First-principles data

Q: What does HISS+SOC give for monoclinic Cd3SSe2 (C2/m)?
A: The computed band-gap energy is 0.93 eV.

Task: estimate the DFT-HSE06 result for orthorhombic La2NiCu3 (Pmm2).
Answer: mean atomic volume 20.6 A^3/atom

Q: What does DFT (LDA) give for monoclinic Ag4AuSn (C2) (-2.4% uniaxial strain along [001])?
A: The N(E) within ~0.2 eV of EF is 0.257 states/eV per atom and the σ (uniaxial, tension positive) is -2.447 GPa.

Task: estimate the DFT-r2SCAN result for tetragonal BaZn3In (I4mm).
Answer: mean atomic volume 23.9 A^3/atom

Q: What does PET-OMAD-S (machine-learned potential) give for tetragonal Ga2BP3 (I-4m2) (remark: without LO-TO splitting)?
A: The highest Γ-point phonon frequency is 644 cm-1.

Q: What does DFT-HSE06 give for hexagonal Ba2Zn2SiIn (P-6m2)?
A: The N(E) within ~0.2 eV of EF is 0.376 states/eV per atom.

Task: estimate the DFT-r2SCAN result for orthorhombic Nb2Ti2CN2 (Imm2).
Answer: electron-phonon coupling constant λ 0.670 and electronic MFP λe (T = 300 K) 3.046 nm

Task: estimate the DFT-r2SCAN result for monoclinic Mg2AgZn2Hg (C2/m) (remark: doubtful: the cell and its end members may not have kept one structure).
Answer: E_mix (ref. Mg2AgZn3 and Mg2AgHg3, both R-3m) -3.591 meV atom⁻¹

Q: What does MS1 give for triclinic Co4SbAs3S4 (P1)?
A: The ΔHf is -0.49 eV atom⁻¹.

Q: What does EAM (force field) give for Ti8Mo2NiPt (I4/mmm) (-1.5% biaxial strain in the (100) plane)?
A: The lowest Γ-point phonon frequency excluding acoustic modes (imaginary reported as negative) is 53.49 cm-1.

Q: What does DFT-PBEsol give for cubic Cs2NaCaF6 (Fm-3m) (at 6 GPa)?
A: The lowest Γ-point phonon frequency excluding acoustic modes (imaginary reported as negative) is 42.58 cm-1.

Task: estimate the DFT-r2SCAN result for AgCu2SbTe4 (I-42m) (remark: without LO-TO splitting).
Answer: highest Γ-point phonon frequency 172 cm-1

Q: What does DFT (LDA) give for cubic NiSi (Fm-3m)?
A: The N(E) within ~0.2 eV of EF is 0.571 states/eV per atom and the average electron speed at the Fermi level is 8.135 10⁵ m/s.

Task: estimate the PET-OMat-S (machine-learned potential) result for trigonal MgYCu2Ga2 (P-3m1).
Answer: ΔHf -0.39 eV atom⁻¹

Q: What does revTPSS give for orthorhombic MgNaN (Ama2)?
A: The computed band-gap energy is 0.00 eV.

Task: estimate the DFT-HSE06 result for NaAlS2 (P-4m2).
Answer: D_calc 2.079 g/cm3, mean nearest-neighbor separation 2.386 Å, unit-cell edge length a 3.724 Å, lattice constant c 6.573 Å and average distance from the Na site to its 4 nearest neighbors 2.716 Å

Task: estimate the DFT (LDA) result for CoNi2Ga (P4/mmm) (on the lattice of PtNi2Ga).
Answer: N(E) within ~0.2 eV of EF 1.272 states/eV per atom, average electron speed at the Fermi level 1.823 10⁵ m/s, spin polarisation of the electronic states near the Fermi level -73.05 % and maximum atom-resolved spin moment 1.250 Bohr magnetons

Task: estimate the DFT-PBEsol result for tetragonal Ti2CuPd5 (I4/mmm) (-2.4% biaxial strain in the (001) plane).
Answer: spin polarisation of the electronic states near the Fermi level 44.51 %, maximum atom-resolved spin moment 0.376 Bohr magnetons, E_strain 14.41 meV atom⁻¹ and mean biaxial stress (tension positive) -7.184 GPa

Task: estimate the DFT-HSE06 result for orthorhombic ordered MoAs0.5P0.5 (Imm2) (on the lattice of Ta2AsP).
Answer: computed band-gap energy 0.00 eV

Task: estimate the vdW-DF3-opt1 result for tetragonal GeO2 (I4_1/amd).
Answer: lowest Γ-point phonon frequency excluding acoustic modes (imaginary reported as negative) 188.4 cm-1

Task: estimate the DFT (LDA) result for rhombohedral Al5N2As3 (R3m).
Answer: mean atomic volume 17.1 A^3/atom

Q: What does DFT-PBEsol give for rhombohedral KHCl2 (R-3m)?
A: The ε(0) is 6.8.

Task: estimate the DFT-r2SCAN result for hexagonal AgInSn (P6_3mc).
Answer: computed band-gap energy 0.00 eV

Q: What does DFT-HSE06 give for monoclinic CaZnP (C2/m) (+1% uniaxial strain along [010])?
A: The mean atomic volume is 21.5 A^3/atom.

Q: What does DFT-HSE06 give for monoclinic Na2SnZrS4 (P2/m)?
A: The computed band-gap energy is 0.25 eV.

Q: What does HISS+SOC give for tetragonal La2InNiB2N2 (P-4m2)?
A: The mean atomic volume is 14.4 A^3/atom.

Q: What does HISS give for monoclinic In2Ga2N3Sb (Pm)?
A: The N(E) within ~0.4 eV of EF is 0.081 states/eV per atom.

Task: estimate the vdW-DF3-opt2 result for rhombohedral BaPdCdGa (R3m).
Answer: computed band-gap energy 0.00 eV

Task: estimate the DFT-r2SCAN result for trigonal Zr2SSeTe2 (P3m1) (at 1 GPa).
Answer: N(E) within ~0.2 eV of EF 0.141 states/eV per atom

Task: estimate the r2SCAN+D3(BJ) result for In6AlAs6P (R3m) (remark: doubtful: it includes the strain energy of another functional's geometry).
Answer: ΔHf -0.39 eV atom⁻¹

Task: estimate the DFT-PBEsol result for rhombohedral ordered Mg0.2Hg0.8S (R3m).
Answer: mean atomic volume 24.8 A^3/atom

Q: What does DFT-HSE06 give for tetragonal LiCaN (P4_2/mmc)?
A: The computed band-gap energy is 2.05 eV.